DFT results

formula & symmetry & method & formation energy from the elements [eV/atom] \\
\hline
Mg3Cr2F12 (magnesium chromium fluoride) & P-42_1m, tetragonal & r2SCAN meta-GGA & -3.46 \\